First-principles data

Within r2SCAN+rVV10, MnGeTe2 (Pmn21) is found to have a formation energy from the elements of -0.3 eV atom⁻¹. Li2SiO3 (Cmc21) was studied in r2SCAN, where its G-modulus equals 55 GPa and its elastic modulus (E) equals 135 GPa. Within r2SCAN, La₁₂Ni₆Sn (Im-3) is found to have a formation energy from the elements of -0.3 eV atom⁻¹. HfFeCu₂ (P2₁) was studied in r2SCAN, where its V/N equals 14 Å³ per atom. Ti₃CrC (Pm-3m) was studied in r2SCAN, where its highest magnetic moment on any atom equals 3.66 μ_B, its magnetisation μ0M equals 0.53 T, its magnitude of the spin polarization at the Fermi level equals 8 % and its magnetic energy difference ΔE = E_other − EFM (lowest-energy other order) equals 35 meV per magnetic atom. ZrTa₄Mn₅(11-20) surface (R-3m) (spin-restricted) was studied in r2SCAN, where its specific surface energy equals 3.1 J m-2. Y₄B₃ (Pmm2) was studied in r2SCAN, where its V/N equals 20 Å³ per atom. Within r2SCAN+rVV10, defect chalcopyrite mercury gallium selenide (I-4) is found to have an exothermicity of the O₂ uptake reaction of 4.72 eV per molecule and a gravimetric O₂ uptake in the first step of 7.3 %.